Simulation summary

formula; space group; system; functional; carbon-13 contact hyperfine coupling [MHz]; dipolar ¹³C hyperfine coupling constant T (A∥ = a_iso + 2T) [MHz]; spin-up minus spin-down electron count in the atom's Voronoi cell [electrons]
3C-SiC; F-43m; Al on Si's site next to B on Si's site, 3C polytype, charge -1, spin 1/2, about Cs symmetry, nucleus: C with 3 Si at 1.85 to 1.86 Å and 1 Al at 1.96 Å, 3.28 Å from the atom with the most spin, mean of 2 alike; PBEsol on HSE06 geometries; 3.40; 3.59; 0.032